Calculated properties

Ta2Se in P4/nmm was studied in optB88-vdW, where its density of states within about 0.4 eV of the Fermi energy equals 0.596 states/eV per atom.
Within r2SCAN+SOC, HgS3Sn2 in I4/mmm (remark: doubtful: it includes the strain energy of another functional's geometry) is found to have an E_form of -0.3 eV per atom.
Within GAM, a neutral Al antisite on the Ga site in Al5As5GaSb in P3m1 (48-atom cell, from the pure elements) is found to have a defect formation energy of 1.0 eV.
Within HSE06 hybrid DFT, RhPO5 in C2/c is found to have a largest atomic spin magnetic moment of 0.801 μ_B.